Simulation summary

Calculations on the BiOCl(001) (P4/nmm)/CdCN₂(112̄0) (R3̄m) heterojunction, lattice match 3 with r2SCAN+rVV10 with HSE06 band edges yield a valence-band edge of BiOCl above that of CdCN₂ of -2.97 eV and a conduction-band edge of BiOCl above that of CdCN₂ of -3.21 eV. Calculations on GaAs0.875Sb0.125/In0.5Al0.25Ga0.25P on GaAs(001) with HSE06 + SOC yield a conduction-band edge of In₀.₅Al₀.₂₅Ga₀.₂₅P above that of GaAs₀.₈₇₅Sb₀.₁₂₅ of 0.336 eV, a valence-band edge of GaAs₀.₈₇₅Sb₀.₁₂₅ above that of In₀.₅Al₀.₂₅Ga₀.₂₅P of 0.809 eV, a calculated band gap Eg of GaAs₀.₈₇₅Sb₀.₁₂₅ of 1.06 eV and a calculated band gap Eg of In₀.₅Al₀.₂₅Ga₀.₂₅P of 2.20 eV.